According to LDA, a tellurium-on-antimony substitution in cubic KBaSb (F4̄3m) (1 out of 8) (remark: doubtful: it includes the strain energy of another functional's geometry) has a substitution energy of -0.7 eV.